DFT results

r2SCAN+U predicts that K2NiO2 in I4/mmm has a maximum atomic magnetic moment μ_max of 1.36 Bohr magnetons, a saturation magnetization of 0.00 T and an E(lowest non-FM order) − E(FM) of -6 meV per magnetic atom.

r2SCAN meta-GGA predicts that the orthorhombic Ca₂Y₂O₅(001) surface in Cmce has a surface energy of 1.3 J/m².

r2SCAN+rVV10 predicts that the rhombohedral Ba₂BiNbO₆(0001) surface in R3̄ has a surface energy of 0.8 J/m².

DD-RSH-CAM with spin-orbit coupling gives cinnabar-type HgSe a calculated DD-RSH-CAM E_g(min. direct) − E_g(fundamental) of 0.03 eV.

at 0 K, r2SCAN+rVV10 predicts that Ba(SH)Br in P63mc has a largest clamped electro-optic coefficient of 2.17 pm/V, a highest clamped EO figure of merit n³r of 12.7 pm/V and a best-direction ratio of clamped n³r to the dielectric constant along the field of 1.96 pm/V.

HSE06 hybrid DFT gives tetragonal As₂O₅ a calculated E_g^dir of 3.79 eV and a bandgap calculated with spin–orbit coupling (SOC) of 3.79 eV.

r2SCAN meta-GGA gives trigonal ordered CdSe₀.₈S₀.₂ in P3m1 a ΔE_f of -0.8 eV/atom.

AMSET without the carriers' screening of phonons (r2SCAN's bands fitted to HSE06's, with spin-orbit coupling) predicts that rhombohedral TiGeO₃ in R3̄ has a μ_h (AMSET, 900 K) of 8 cm2/V·s, a maximum p-type power factor at 900 K from AMSET of 3.0 μW/(cm K²), a Seebeck coefficient calculated with AMSET at 900 K and a hole concentration of 10¹⁹ cm⁻³ of 335 μV K⁻¹, a maximum p-type thermoelectric figure of merit at 900 K (assumed κ_L) of 0.22, a second-best-axis μ_p at 900 K computed with AMSET of 10 cm2/V·s and a 1/τ_POP (holes, pure crystal, 900 K) of 325.7 per ps.